Calculated properties

Task: estimate the r²SCAN result for the (110) facet of TiFeIrAl [F-43m, No. 216] (without spin polarization).
Answer: γ_surf 2.9 J m-2

Task: estimate the GGA-PBEsol result for Y₅Ni₁₀Cu₂ [Imm2, No. 44].
Answer: volume 15 A^3/atom

Q: What does r²SCAN+rVV10 give for LiTa4C14S8 [P3]?
A: The formation enthalpy is -0.6 eV atom⁻¹.

Q: What does r²SCAN+rVV10 give for NH4Mo6S12·3NH3 [Pm]?
A: The rigidity modulus is 16 GPa and the Young's modulus E is 42 GPa.